Computed values

| formula | symmetry | system | theory | lattice constant a [Å] | lattice constant b [Å] | lattice constant c [Å] | density [g/cm³] | mean distance to the nearest neighbour [Å] | mean distance from the Hf site to its 6 nearest neighbours [Å] |
|---|---|---|---|---|---|---|---|---|---|
| Ba₂SrHf₃O₉ | Cmmm, #65 | at 20 GPa | GGA-PBEsol | 5.673 | 16.99 | 4.007 | 8.955 | 2.162 | 2.004 |